intermetallic Ca$_2$FeMoBi$_4$ (#115), under 4.5 GPa | GGA-PBE | volume 24.5 Å³/atom
Zr3Fe4Sb2 (P-62m), at 6 GPa | PET-OMAD-S (machine-learned potential) | volume 15.8 Å³/atom
CdSn2O5 (Cmcm) | MACE-MPA-0 (machine-learned potential) | volume 14.6 Å³/atom
Al$_2$PAs (#115) | WC | volume 21.7 Å³/atom